Calculated properties

1. gas-phase abstraction Hf(N(CH3)2)4 + H → Hf(CH3NCH2)(N(CH3)2)3 + H2: r2SCAN-D4//ωB97X-D3(BJ) (remark: the same calculation in ωB97M-V missed its lab check on transition metals' reaction enthalpies) 298 K reaction enthalpy -74.0 kJ mol⁻¹
2. PtCl(CO)2 + HCl abstraction channel of the gas-phase H + PtCl2(CO)2 reaction: CCSD(T)//ωB97X-D3(BJ) (remark: the same calculation in ωB97M-V missed its lab check on transition metals' reaction enthalpies; strong spin-orbit coupling is left out) 298 K reaction enthalpy -103.8 kJ mol⁻¹
3. gas-phase reaction Sn(OMe)4 + H2S → Sn(OMe)3(SH) + MeOH: r2SCAN-D4//PBE0-D3(BJ) (remark: not checked against measurements) ΔH_298K for the reaction -40.1 kJ mol⁻¹
4. the gas-phase reaction P(NiPr2)3 → PH(NiPr2)2 + iPrN=CMe2: PBE0-D3(BJ) (remark: not checked against measurements) ΔH_298K for the reaction 61.8 kJ mol⁻¹, ΔS_rxn at 298 K and 1 bar 243 J/(mol K)
5. gas-phase reaction Ti(NEt2)(OMe)3 → Ti(NHEt)(OMe)3 + C2H4: ωB97M-V//PBE0-D3(BJ) (remark: not checked against measurements) ΔH_298K for the reaction 79.8 kJ mol⁻¹, Gibbs free energy of reaction at 298 K and 1 bar 29 kJ mol⁻¹, Gibbs free energy of reaction at 500 K and 1 bar -7 kJ mol⁻¹, Gibbs free energy of reaction at 700 K and 1 bar -42 kJ mol⁻¹
6. gas-phase reaction SiHMe(OEt)2 + HF → SiHMeF(OEt) + EtOH: r2SCAN-D4//PBE0-D3(BJ) (remark: not checked against measurements) ΔH_298K for the reaction -44.3 kJ mol⁻¹
7. gas-phase reaction MoOBr → MoO + Br: RPBE//PBE0-D3(BJ) (remark: not checked against measurements) ΔH_298K of reaction 382.3 kJ mol⁻¹
8. gas-phase reaction Hf(N(CH3)2)3Cp + C6H5OH → Hf(OC6H5)(N(CH3)2)3 + CpH, second reactant: a molecular model of a phenolic hydroxyl; surface modeled: an oxidised carbon mask, or a resist: r2SCAN-D4//ωB97X-D3(BJ) (remark: not checked against measurements) 298 K reaction enthalpy -3.0 kJ mol⁻¹
9. gas-phase reaction TaMe5 + NH3 → TaMe4(NH2) + CH4: CCSD(T)//PBE0-D3(BJ) (remark: not checked against measurements) ΔH_298K for the reaction -114.7 kJ mol⁻¹
10. gas-phase reaction InH2(OiPr) → InH2(OH) + propene: r2SCAN-D4//PBE0-D3(BJ) (remark: not checked against measurements) ΔH_298K for the reaction 61.6 kJ mol⁻¹
11. gas-phase reaction SiH3OCH(CH2N(CH3)2)(CH3) → CH3N(CH2)CH3 + SiH3OCHCH3: CCSD(T)//PBE0-D3(BJ) (remark: not checked against measurements) ΔH_298K of reaction 338.2 kJ mol⁻¹
12. gas-phase reaction Sc(Me-amd)3 → Sc(Me-amd)2(CH3) + CH3NCNCH3, Me-amd: N,N'-dimethylacetamidinate: optB88-vdW//PBE0-D3(BJ) (remark: not checked against measurements) ΔH_298K of reaction 257.8 kJ mol⁻¹
13. gas-phase reaction TiCl4 + HF → TiFCl3 + HCl: CCSD(T)//PBE0-D3(BJ) (remark: not checked against measurements) ΔH_298K for the reaction -16.4 kJ mol⁻¹
14. the gas-phase reaction GaH2(iPr) → GaH + C3H8: r2SCAN-D4//PBE0-D3(BJ) (remark: not checked against measurements) ΔH_298K for the reaction 49.2 kJ mol⁻¹
15. gas-phase reaction ZnHI → Zn + HI: ωB97M-V//PBE0-D3(BJ) (remark: not checked against measurements) ΔH_298K for the reaction 131.7 kJ mol⁻¹, Gibbs free energy of reaction at 298 K and 1 bar 101 kJ mol⁻¹, Gibbs free energy of reaction at 500 K and 1 bar 80 kJ mol⁻¹, Gibbs free energy of reaction at 700 K and 1 bar 60 kJ mol⁻¹
16. SiH3N(CH3)2 + HCOOH → SiH3OCHO + HN(CH3)2 (gas-phase protonolysis): PW6B95-D3(BJ)//ωB97X-D3(BJ) 298 K reaction enthalpy -33.2 kJ mol⁻¹